S₃Se₂TeTi₃ in #1 was studied in vdW-DF-cx (remark: doubtful: it includes the strain energy of another functional's geometry), where its alloy formation enthalpy from the P31m parent compounds Ti₃S₅Te and Ti₃Se₅Te equals 0.362 meV per atom.
Within HSE06+D3(BJ), SSe₄TeTi₃ in #8 (remark: doubtful: it includes the strain energy of another functional's geometry) is found to have an alloy formation enthalpy from the P31m parent compounds Ti₃S₅Te and Ti₃Se₅Te of -0.932 meV per atom.